Computed values

## ferroelectric lithium tantalate, La-for-Ta substitution
r²SCAN results
d_min(La–O), q = -2: 2.24 angstrom
displacement of La from the lattice site in charge state -2: 0.21 angstrom

## ceria (CeO₂), La-for-Ce substitution
DD-RSH-CAM results
d_min(La–O), q = -1: 2.47 angstrom
displacement of La from the lattice site in charge state -1: 0.00 angstrom